Computed values

Within DFT (r2SCAN), tetragonal NiZrP2 (space group P4/nmm, #129) is found to have a spectral reflectance R(λ) at 450 nm of 52 %, a spectral reflectance R(λ) at 550 nm of 54 %, a spectral reflectance R(λ) at 633 nm of 56 % and a spectral reflectance R(λ) at 650 nm of 57 %.